Simulation summary

[DFT-PBEsol] LaSbCN₂ (P2₁/m): E_form = -0.76 eV per atom
[DFT (r2SCAN)] Mn₆Zn₂N (I4/mmm): E_form = -0.20 eV per atom